| crystal | space group | case | theory | remark | relative energy (reference: run with ferromagnetic initial moments) [meV per Co atom] |
|---|---|---|---|---|---|
| Co₂OS | #115 | nonmagnetic calculation | PBE+D2 | doubtful: it includes the strain energy of another functional's geometry | 13.68 |